formula & space group & case & method & net spin within the atom's Voronoi cell [electrons] \\
\hline
diamond cubic Si & Fd-3m & Ir on Si's site, charge 0, spin 1/2, about C3v symmetry, nucleus: Si with 1 Ir at 2.31 Å and 3 Si at 2.35 to 2.39 Å, 2.31 Å from the atom with the most spin, mean of 3 alike & r2SCAN on HSE06 geometries & 0.045 \\